| Crystal | Symmetry | System | Method | Remark | Result |
|---|---|---|---|---|---|
| BaAu2SnSeS3 | P1, #1 | - | DFT (PBEsol) | - | a 6.471 Å; b 6.510 Å; c 6.512 Å; ρ_calc 6.561 g/cm³; average nearest-neighbor distance 2.465 Å |
| ordered PbSe0.75Te0.25 | R3m, #160 | - | r²SCAN+rVV10 | doubtful: it includes the strain energy of another functional's geometry | ΔHf -0.39 eV atom⁻¹ |
| Pb2SnSi3C6 | P1 | - | SOGGA | - | density of states N(E) averaged over approximately EF ± 0.4 eV 0.157 states/eV per atom |
| V3FeN | Cmcm, #63 | - | MACE-MPA-0 (machine-learned potential) | - | incompressibility 174 GPa |
| MnPdS2 | R-3m, #166 | - | PBEsol+SOC | - | magnetic moment per atom 0.48 μB per atom |
| Sc6CuGa2 | P-62m, #189 | - | DFT (PBEsol) | - | ΔHf -0.36 eV atom⁻¹ |
| Ir4N | Pm-3m, #221 | - | DFT (PBEsol) | - | mean atomic volume 13.1 Å^3/atom |
| Sr2ScO3F | P4/nmm, #129 | - | DD-r²SCANH | - | computed Eg (direct) 6.745 eV |
| BaCrMoO6 | Cm, #8 | on the lattice of CaCrMoO6 | r²SCAN-L | - | density of states N(E) averaged over approximately EF ± 0.2 eV 0.352 states/eV per atom; spin polarization near EF 100 %; maximum site-projected spin moment 1.419 μ_B |
| Co3Zn2B2 | Cmmm, #65 | spins ferromagnetic | r2SCAN meta-GGA | - | magnetic moment per atom 0.43 μB per atom |
| SrPbV2O8 | P-3, #147 | - | HSE06+BSE | - | ground-state direct-exciton binding energy 1.083 eV; lowest dipole-allowed exciton energy 2.965 eV; refractive index at 589 nm including excitonic effects 2.156 |
| Ac2HfN2S2 | I4/mmm, #139 | - | HSE06 hybrid DFT | - | ΔHf -2.10 eV atom⁻¹ |
| ScRhCoSi2 | C2, #5 | -0.5% uniaxial strain along [100] | r2SCAN meta-GGA | - | a 5.453 Å; b 16.40 Å; c 5.551 Å; ρ_calc 6.060 g/cm³; average nearest-neighbor distance 2.391 Å; shortest center-to-vertex distance in the Si coordination polyhedron 2.219 Å |
| ordered HgSe0.75Te0.25 | R3m, #160 | -1% biaxial strain in the (0001) plane | HSE06 hybrid DFT | - | computed band gap 0.00 eV |
| C4H6 | C2/m, #12 | - | r2SCAN meta-GGA | - | electron band mass 0.67 m0 |
| Fe3CoNi2 | C2/m | - | DFT (PBEsol) | - | density of states N(E) averaged over approximately EF ± 0.2 eV 1.021 states/eV per atom; spin polarization near EF -28.69 %; G_Hill 86.05 GPa; Young's modulus E in the Hill approximation 224.6 GPa; maximum site-projected spin moment 2.545 μ_B; isotropic Poisson ratio (VRH) 0.305 |
| FePb4 | P4/mcc, #124 | on the lattice of FeSn4 | MS1 | - | density of states N(E) averaged over approximately EF ± 0.4 eV 0.407 states/eV per atom; spin polarization near EF -6.33 %; maximum site-projected spin moment 2.453 μ_B |
| Ta6V2Pt | Immm | - | r2SCAN meta-GGA | - | density of states N(E) averaged over approximately EF ± 0.2 eV 0.805 states/eV per atom |
| Mg3FeO4 | Cmmm, #65 | - | PET-OMat-S (machine-learned potential) | not the ground state | G_Hill 85.35 GPa; Young's modulus E in the Hill approximation 213.2 GPa; frequency of the highest optical mode at Γ in the computed cell 546.1 cm⁻¹; isotropic Poisson ratio (VRH) 0.249; longitudinal sound speed in the polycrystalline material 7.942 km/s; transverse elastic wave velocity in the polycrystal 4.591 km/s |
| UO2Br | Cmcm | +2.4% uniaxial strain along [100], other dimensions held | B3PW91 | - | maximum site-projected spin moment 1.078 μ_B |
| Pb3Hg4STe6 | R3m, #160 | on the lattice of Cd3Hg4STe6 | HSE06 hybrid DFT | doubtful: a control may not isolate what it is meant to, or may not be quite as described | computed Eg (direct) 0.454 eV |
| ZrNbMnFe | F-43m | - | PET-OMat-S (machine-learned potential) | - | mean atomic volume 15.1 Å^3/atom |
| SrTi2HfO6 | P4/mmm, #123 | at 6 GPa | DFT (PBEsol) | - | computed band gap 0.00 eV |
| Fe2PtPdNi2 | P4/mmm, #123 | - | r2SCAN meta-GGA | - | ΔHf -0.09 eV atom⁻¹ |